{"formula": "LaNi2Cu", "sg": "R-3m", "xc": "r2SCAN", "resistivity times mean free path along worst axis [×10⁻¹⁶ Ω m²]": 25.0}
{"formula": "Al2 C1 Fe2 Y1", "sg": "P4/mmm, no. 123", "xc": "r2SCAN", "mean spins with what they induce (Fe) [μB]": 1.72}
{"formula": "Cs3Rb2US6", "sg": "C2/m", "xc": "r2SCAN+rVV10", "site moments (U) [μB]": -0.19}
{"formula": "Ba5Y2Al2ZrO13", "sg": "P63/mmc", "xc": "r2SCAN + SOC", "valence spin splitting [meV]": 0.00, "valence spin splitting coefficient α [eV Å]": 0.00, "conduction spin splitting [meV]": 0.00, "conduction spin splitting coefficient α [eV Å]": 0.00}